Computed values

With rSCAN, we obtain for trigonal intermetallic Ta$_{4}$W$_{5}$ in P$\bar{3}$m1, trigonal (remark: doubtful: it includes the strain energy of another functional's geometry) a formation enthalpy of -0.11 eV per atom.
With PET-OMat-S (machine-learned potential), we obtain for Ba2La2InGa3Al4 in I4mm a cell volume per atom of 27.5 Å³ per atom.
With PBEsol, we obtain for orthorhombic indium hafnium oxide (In$_{2}$HfO$_{5}$) in Cmcm, orthorhombic a computed band gap of 2.46 eV.
With r²SCAN+D3(BJ), we obtain for orthorhombic ordered Ta$_{3}$Te$_{1.5}$S$_{0.5}$ in Amm2, orthorhombic (-2% [010] uniaxial strain) a cell volume per atom of 21.2 Å³ per atom.
Calculations on hcp barium with PET-OMAD-S (machine-learned potential) yield a bulk modulus B of 7 GPa. In experiments on Ba (Im-3m), the bulk modulus is 10.3 GPa (300 K).
Calculations on orthorhombic intermetallic LaYPdCu in Amm2, orthorhombic with r²SCAN+SOC yield a computed band gap of 0.00 eV.
Calculations on tetragonal ordered Pd$_{2}$Si$_{0.25}$Ge$_{0.75}$ in I4mm, tetragonal with HSE06 yield a cell volume per atom of 15.2 Å³ per atom.
With optB86b-vdW, we obtain for rhombohedral ordered InP$_{0.25}$Sb$_{0.75}$ in R3m, rhombohedral a density of states N(E) averaged over approximately E$_{F}$ ± 0.2 eV of 0.053 states/eV per atom.
With PBEsol+SOC, we obtain for orthorhombic intermetallic Pt$_{5}$Tl in Cmmm, orthorhombic a density of states N(E) averaged over approximately E$_{F}$ ± 0.2 eV of 0.934 states/eV per atom.
Calculations on Ga5N2As2Sb in R3m (+1% biaxial strain in the (0001) plane) with r²SCAN yield a cell volume per atom of 19.3 Å³ per atom.
Calculations on hexagonal intermetallic ScCuIn in P6$_{3}$/mmc, hexagonal with r²SCAN+SOC yield a density of states N(E) averaged over approximately E$_{F}$ ± 0.2 eV of 0.693 states/eV per atom.
Calculations on monoclinic intermetallic Pd$_{2}$Al in C2/m, monoclinic with r²SCAN (remark: without LO-TO splitting) yield a highest optical phonon frequency at Γ of 390 1/cm.